Calculated properties

Crystal  Case  Functional  Remark  Vacancy formation energy (relative to O2 at 0 K, uncorrected) [eV]
zero-bias MIM junction of FE Hf0.5Zr0.5O2(111) (Pca2_1) with Ru(0001) on both sides  6 cation planes thick, ordered alloy, hcp Ru strained to fit the film, abrupt single-domain model, polarization counted from cubic fluorite, polarized from bottom to top, with one O vacancy just above cation plane 1 from the bottom (by its place in the cubic fluorite), on a site that is fourfold in the bulk, one per 45 Å², neutral cell  PBEsol with a finer k-mesh on r²SCAN+rVV10 geometries  not checked against measurements  4.53